Simulation summary

Calculations on a loss peak (mostly the antisymmetric deformation of CH3 bonded to Si; the higher in wavenumber of 2 such) in the infrared difference spectrum (after less before, reacting groups only, field normal to the surface, 20 cm-1 line width) of the step O-SiMe3* + ZnEt2 → O-ZnEt* + SiMe3Et (earlier: SiMe3(NMe2) binds at O-H and loses NMe2 as HNMe2) on α-cristobalite SiO2(101) with 4.9 single silanols per nm² (1.6 nm² cell) with r2SCAN+rVV10 (remark: such values missed their lab check in r2SCAN+rVV10; the product may have lower forms) yield a harmonic vibrational frequency of 1467 cm^-1.
With rev-vdW-DF2, we obtain for the band of the symmetric N-H stretch of NH2 bonded to Hf and Si (one mode per cell) at the reacting site after the step N-Hf(NH2)(NMe2)2* + NH3 → N-Hf(NH2)2(NMe2)* + HNMe2 (earlier: Hf(NMe2)4 binds at N-H and loses NMe2 as HNMe2, then NH3 replaces the grafted group's NMe2 with NH2, releasing HNMe2) on β-Si3N4(0001) functionalized with NH2 at 6.0/nm² and NH at 6.0/nm² (1.5 nm² per periodic cell) (remark: such values missed their lab check in r2SCAN+rVV10; the product may have lower forms) a harmonic vibrational frequency of 3353 cm^-1.